Computed values

Compound & Symmetry & System & Functional & Remark & Result \\
\hline
SrLa2HfO6 & R-3 & - & LAK & - & directionally averaged hole effective mass (harmonic mean) 1.776 m₀ \\
K$_2$O (potassium monoxide) & Pnma, No. 62 & - & PBEsol & - & directionally averaged hole effective mass (harmonic mean) 3.239 m₀; VRH shear modulus G 12.79 GPa; VRH-averaged elastic modulus E 32.97 GPa; median optical transition energy 6.481 eV; Poisson's ratio (Hill) 0.289 \\
Sn4TeS7 & P3m1 & +1.5% biaxial strain in the (0001) plane & r2SCAN+D3(BJ) & doubtful & directionally averaged hole effective mass (harmonic mean) 0.550 m₀ \\
Li4CdN2 & C2/m & -2.4% biaxial strain in the (0001) plane & r2SCAN+D4 & - & directionally averaged hole effective mass (harmonic mean) 1.200 m₀; median optical transition energy 3.868 eV; strain energy E$_s$ 6.230 meV per atom; half-trace of the in-plane stress tensor (compression negative) -3.973 GPa \\
HgI (dimercury diiodide) & I4/mmm, No. 139 & - & r2SCAN+D3(BJ) & - & directionally averaged hole effective mass (harmonic mean) 0.586 m₀ \\
Ca$_2$AlTaO$_6$ & Fm$\bar{3}$m, No. 225 & - & r2SCAN & doubtful & directionally averaged hole effective mass (harmonic mean) 1.138 m₀ \\
KLuO2 & P63/mmc & - & WC & - & directionally averaged hole effective mass (harmonic mean) 1.194 m₀ \\
As2TeSeBr2 & P1 & - & rVV10 & doubtful & directionally averaged hole effective mass (harmonic mean) 0.631 m₀ \\
YSeCl & Pmmn & - & LMBJ & doubtful & directionally averaged hole effective mass (harmonic mean) 0.899 m₀ \\
C$_{10}$H$_{12}$As$_2$ & P$\bar{1}$, No. 2 & - & r2SCAN+rVV10 & doubtful & directionally averaged hole effective mass (harmonic mean) 3.979 m₀ \\
ordered MgSe$_{0.125}$Te$_{0.875}$ & Pmm2, No. 25 & +3% [010] uniaxial strain & SCAN & - & directionally averaged hole effective mass (harmonic mean) 0.481 m₀; strain energy E$_s$ 3.348 meV per atom; uniaxial stress (+ tensile, − compressive) 1.106 GPa \\
Y$_2$Se$_3$ (diyttrium triselenide) & R$\bar{3}$, No. 148 & - & GLLB-SC & - & directionally averaged hole effective mass (harmonic mean) 0.557 m₀ \\
SrCaO4 & C2/m & - & PBEsol+D3(BJ) & doubtful & directionally averaged hole effective mass (harmonic mean) 1.343 m₀ \\
SiO$_2$ (silicon(IV) oxide) & P2$_1$/c, No. 14 & -2.25% (100) biaxial strain, out-of-plane dimension fixed & TASK & - & directionally averaged hole effective mass (harmonic mean) 3.041 m₀ \\
CsNaZn3O4 & Cm & - & PBEsol & - & directionally averaged hole effective mass (harmonic mean) 1.133 m₀ \\
TlPbSbBr$_6$ & P312, No. 149 & - & PBEsol & - & directionally averaged hole effective mass (harmonic mean) 0.544 m₀ \\